Compound; Space group; Method; Remark; Result
Co2Mo3RuSi3; P3m1; MACE-MPA-0 (machine-learned potential); -; min. optical phonon freq. at Γ (imag. as negative) 49.23 cm⁻¹
SScSe; P-1; SevenNet-0 (machine-learned potential); -; min. optical phonon freq. at Γ (imag. as negative) 73.38 cm⁻¹
BiK2Rb; P-6m2; GGA-PBEsol; -; min. optical phonon freq. at Γ (imag. as negative) 26.97 cm⁻¹
Hf2NNiZn; P4/nmm; GGA-PBEsol; -; min. optical phonon freq. at Γ (imag. as negative) 74.06 cm⁻¹
CoIrSiTi; F-43m; SevenNet-0 (machine-learned potential); not the ground state; min. optical phonon freq. at Γ (imag. as negative) 79.36 cm⁻¹
Ca2In6Mg; P-3m1; GGA-PBEsol; -; min. optical phonon freq. at Γ (imag. as negative) 38.66 cm⁻¹
Ba2O2SeTeZn2; P3m1; GGA-PBEsol; -; min. optical phonon freq. at Γ (imag. as negative) 41.93 cm⁻¹
In3BiTe4; I4/mmm; PET-MAD-S 1.6 (machine-learned potential); -; min. optical phonon freq. at Γ (imag. as negative) 32.84 cm⁻¹
Fe2IrAl3; P4/mmm; GGA-PBEsol; -; min. optical phonon freq. at Γ (imag. as negative) 128.1 cm⁻¹
AlGa8Ni6; R-3; GGA-PBEsol; -; min. optical phonon freq. at Γ (imag. as negative) 89.02 cm⁻¹
BaCo2F6; P-31m; GGA-PBEsol; -; min. optical phonon freq. at Γ (imag. as negative) 74.45 cm⁻¹
Ti5V3C2N2; Cm; PET-OMat-S (machine-learned potential); -; min. optical phonon freq. at Γ (imag. as negative) 136.3 cm⁻¹
Ta2NbWC4; R3m; PET-OMAD-S (machine-learned potential); -; min. optical phonon freq. at Γ (imag. as negative) 80.49 cm⁻¹
MnNi5Zn6; Immm; GGA-PBEsol; -; min. optical phonon freq. at Γ (imag. as negative) 107.5 cm⁻¹
CdZn4Se4Te; R3m; GGA-PBEsol; -; min. optical phonon freq. at Γ (imag. as negative) 24.68 cm⁻¹
CaCoRuSi2; I-4m2; PET-OMat-S (machine-learned potential); -; min. optical phonon freq. at Γ (imag. as negative) 180.3 cm⁻¹
Rh8Al; I4/mmm; GGA-PBEsol; -; min. optical phonon freq. at Γ (imag. as negative) 134.3 cm⁻¹
Hf3NbN4; R-3m; GGA-PBEsol; -; min. optical phonon freq. at Γ (imag. as negative) 96.52 cm⁻¹
NiZn3Zr2; P63/mmc; PET-OMat-S (machine-learned potential); -; min. optical phonon freq. at Γ (imag. as negative) 54.26 cm⁻¹
ClHLi2O; P4mm; LDA; -; "min. optical phonon freq. at Γ (imag. as negative) 185.8 cm⁻¹; average high-frequency dielectric constant 2.931; mean long-wavelength refractive index 1.712; signed birefringence (n_ε − n_ω) 0.021"
PdRh5Y6; Cmmm; GGA-PBEsol; -; min. optical phonon freq. at Γ (imag. as negative) 70.96 cm⁻¹
stannite Ag2CdGeSe4; I-42m; GGA-PBEsol; -; min. optical phonon freq. at Γ (imag. as negative) 26.20 cm⁻¹
AsB3NP; Cm; GGA-PBEsol; -; min. optical phonon freq. at Γ (imag. as negative) 140.6 cm⁻¹
AuPt2Zn6; C2/m; MACE-MPA-0 (machine-learned potential); -; min. optical phonon freq. at Γ (imag. as negative) 40.98 cm⁻¹
AgCuNiSn; Ama2; GGA-PBEsol; -; min. optical phonon freq. at Γ (imag. as negative) 61.58 cm⁻¹
AlBaGeZn2; I4mm; MACE-MPA-0 (machine-learned potential); -; min. optical phonon freq. at Γ (imag. as negative) 54.16 cm⁻¹
AlV8; I4/mmm; MACE-MPA-0 (machine-learned potential); -; min. optical phonon freq. at Γ (imag. as negative) 127.5 cm⁻¹
MoCoNi; P3m1; MACE-MPA-0 (machine-learned potential); -; min. optical phonon freq. at Γ (imag. as negative) 66.30 cm⁻¹
HfPdSi; P-62m; GGA-PBEsol; -; min. optical phonon freq. at Γ (imag. as negative) 95.73 cm⁻¹
Ni4Rh5; I4/mmm; PET-OMat-S (machine-learned potential); -; min. optical phonon freq. at Γ (imag. as negative) 129.7 cm⁻¹
GeIrTa; F-43m; PET-MAD-S 1.6 (machine-learned potential); -; min. optical phonon freq. at Γ (imag. as negative) 175.5 cm⁻¹
Co3FePd3; Imm2; GGA-PBEsol; -; min. optical phonon freq. at Γ (imag. as negative) 74.88 cm⁻¹